{"formula": "Cu2V2O7", "sg": "Fdd2", "xc": "r2SCAN", "formation energy from the elements [eV per atom]": -1.9}
{"formula": "Al2GeO5", "sg": "Cmcm", "case": "species: H2O", "xc": "r2SCAN", "energy released on H2O uptake [eV per molecule]": 0.85, "relative mass taken up as H2O in the first step [%]": 8.7}
{"formula": "Sr2BaSb2O8", "sg": "R-3m", "xc": "AFQMC on cohesion (with the RPA's size correction)", "E_coh (AFQMC) [eV per atom]": 4.86, "fraction of the cohesive energy due to electron correlation [%]": 43.9}
{"formula": "PdMnGe", "sg": "P-62m", "xc": "r2SCAN+DMFT at 600 K with a fixed double counting", "magnetic-ion contribution to the states at the poorer edge of the DMFT gap (0 if there is no gap or a wide band sets it) [%]": 0.00, "average long-lived magnetic moment of the Mn atoms from DMFT [Bohr magnetons]": 3.47}
{"formula": "Bi6O8S", "sg": "R-3", "xc": "r2SCAN", "net magnetization [Bohr magnetons per atom]": 0.0}
{"formula": "Ni5O8", "sg": "R-3m", "xc": "r2SCAN+U", "volumetric mass density [g/cm3]": 5.25, "ΔE vs. competing phases [meV/atom]": 59}
{"formula": "Nb3SeS3", "sg": "P63/m", "xc": "r2SCAN", "computed Eg [eV]": 0.0}
{"formula": "K2PO3F", "sg": "Pnma", "xc": "r2SCAN", "volumetric mass density [g/cm3]": 2.59, "ΔE vs. competing phases [meV/atom]": -17, "atomization energy per atom [eV per atom]": 4.68}
{"formula": "HfTa2B6", "sg": "P6/mmm", "xc": "the RPA on the bulk modulus (on r2SCAN's orbitals)", "bulk modulus K calculated within the RPA [GPa]": 291}
{"formula": "Ni16Mn3Cr3Si7", "sg": "R3m", "xc": "r2SCAN", "computed Eg [eV]": 0.0}
{"formula": "CeMnH4", "sg": "Cmcm", "xc": "r2SCAN", "remark": "the magnetic order is undecided", "maximum local magnetic moment [Bohr magnetons]": 0.92, "saturation magnetization [T]": 0.00}
{"formula": "α-GeTe", "xc": "r2SCAN", "volumetric mass density [g/cm3]": 5.94, "ΔE vs. competing phases [meV/atom]": 36, "atomization energy per atom [eV per atom]": 3.10, "experiment": "density = 6.2 g/cm³, cohesive energy = 589 kJ/mol (heats of formation)"}
{"formula": "C15 Mo2Zr", "sg": "Fd-3m", "case": "(111) face", "xc": "r2SCAN", "surface formation energy [J m-2]": 2.9}
{"formula": "SnPbCa2Te4", "sg": "P4/mmm", "xc": "r2SCAN", "K0 [GPa]": 42}
{"formula": "C6O3N6", "sg": "P63/m", "case": "(10-10) face", "xc": "r2SCAN+D4", "surface formation energy [J m-2]": 0.1}
{"formula": "CsPt2S3", "sg": "R-3m", "xc": "r2SCAN", "G [GPa]": 16, "Young's modulus [GPa]": 43}
{"formula": "CoBa2H6", "sg": "Fm-3m", "xc": "r2SCAN", "G [GPa]": 22, "Young's modulus [GPa]": 57}
{"formula": "Ba2TeCl2", "sg": "P-3m1", "xc": "r2SCAN", "V/N [Å3/atom]": 37}
{"formula": "Ba2SrP2O8", "sg": "R-3m", "xc": "r2SCAN", "K0 [GPa]": 83}
{"formula": "C15 GdFe2", "sg": "Fd-3m", "xc": "r2SCAN", "V/N [Å3/atom]": 17}
{"formula": "Ni6MnAs", "sg": "Fm-3m", "xc": "r2SCAN", "maximum local magnetic moment [Bohr magnetons]": 3.56, "saturation magnetization [T]": 0.90, "absolute spin polarisation at the Fermi level [%]": 24, "energy gain of the FM state over the most stable alternative spin configuration [meV per magnetic atom]": 38}
{"formula": "In2SiS3", "sg": "P-1", "xc": "HSE06", "computed lowest direct bandgap [eV]": 2.36, "volumetric mass density [g/cm3]": 3.48, "ΔE vs. competing phases [meV/atom]": 76}
{"formula": "MnCaSe2", "sg": "P3m1", "xc": "r2SCAN+rVV10", "volumetric mass density [g/cm3]": 4.07, "ΔE vs. competing phases [meV/atom]": 134, "atomization energy per atom [eV per atom]": 4.27}
{"formula": "Fe16Hf6Si7", "sg": "Fm-3m", "xc": "PBEsol+DMFT at 600 K with a fixed double counting, paramagnetic", "band gap of the paramagnetic state from DMFT [eV]": 0.0, "correlation-induced mass enhancement calculated with DMFT": 1.71, "Sommerfeld constant per formula unit calculated within DMFT [mJ/(mol K²)]": 133.7, "maximum instantaneous local moment along a single axis (DMFT) [Bohr magnetons]": 1.90, "long-time local moment from DMFT [Bohr magnetons]": 0.73}